Computed values

[PBEsol on HSE06 geometries] monoclinic HfO₂ (space group P2₁/c), defect pair of a fluorine dopant on an oxygen site and a silicon dopant on a hafnium site, charge 0, spin 1/2, on the O site with 3 Hf at a mean 2.08 Å, about C1 symmetry, nucleus: O with 1 Si at 1.72 Å and 2 Hf at 2.12 to 2.13 Å, 1.72 Å from the atom with the most spin (remark: the sign means little, as η is near 1): oxygen-17 quadrupole coupling constant (QCC) = -2.32 MHz